DFT results

Q: What does r²SCAN give for C3Hf2Mo2 (space group #12)?
A: The a-axis lattice constant is 10.70 Å, the lattice parameter b is 3.181 Å, the unit-cell parameter c is 5.429 Å, the ρ is 10.91 g cm⁻³, the average nearest-neighbor distance ⟨d_NN⟩ is 2.146 Å and the β (conventional cell) is 105.5 deg.

Task: estimate the BLYP result for a neutral Hg monovacancy in HgMnO3 (space group #148) (simulation box of 40 atoms) (remark: doubtful: the moment doesn't fit the electron count, so bands are partly filled on this k-mesh).
Answer: total magnetic moment per cell 1.61 μB and max. atomic spin moment m_s 2.308 μB

Task: estimate the r²SCAN result for AsGaInN (space group #156).
Answer: DOS within ~0.4 eV of E_F 0.077 states/eV per atom

Task: estimate the HISS result for the (11-20) CuGaSn surface (space group #166) (10.7 Å thin film) (remark: doubtful).
Answer: DOS within ~0.2 eV of E_F 0.272 states/eV per atom

Q: What does HSE give for AuIn4Ti5 (space group #123)?
A: The calculated VBM–CBM gap is 0.00 eV.

Q: What does DFT-LDA give for a neutral Ti antisite on the Al site (site 2 of 3) in Al5CuTi6 (space group #65) (36-atom simulation cell, with respect to the elemental phases) (remark: doubtful: it includes the strain energy of another functional's geometry)?
A: The energy of formation is 1.10 eV.

Task: estimate the r2SCAN-L result for AlCrMoV3 (space group #139) (remark: doubtful: it includes the strain energy of another functional's geometry).
Answer: formation energy from the elements -0.13 eV atom⁻¹

Task: estimate the DFT-LDA result for Cu replacing Co in BaCoGa4 (space group #51) (1/4 substitution).
Answer: DOS within ~0.4 eV of E_F 0.424 states/eV per atom

Task: estimate the GGA-PBEsol result for SrCuBi (space group P4/nmm).
Answer: DOS within ~0.4 eV of E_F 0.179 states/eV per atom

Task: estimate the r²SCAN result for Sb replacing Hf in Hf2LaNaO6 (space group #44) (1/8 substitution).
Answer: substitutional energy 8.20 eV

Q: What does GGA-PBEsol give for the (100) Co3NiPt4 surface (space group #139) (3.8 Å thin film)?
A: The net magnetic moment μ is 1.11 μB/atom.

Task: estimate the mBEEF result for MgScAu2Si2 (space group Amm2).
Answer: DOS within ~0.4 eV of E_F 0.305 states/eV per atom

Q: What does MGGAC give for the (100) Co2IrRh surface (space group #119) (7.2 Å thin film)?
A: The workfunction is 4.70 eV.

Q: What does PET-OMAD-S (machine-learned potential) give for Sc3CP (space group Cmcm)?
A: The incompressibility is 106 GPa.

Q: What does r²SCAN give for CoMo5Ta6 (space group #71)?
A: The atomic volume is 16.2 A^3/atom.

Q: What does r²SCAN give for Tl replacing Cd (site 4 of 4) in ordered Cd0.5Zn0.5S0.125Se0.875 (space group #6) (1/8 substitution)?
A: The substitutional energy is 1.62 eV.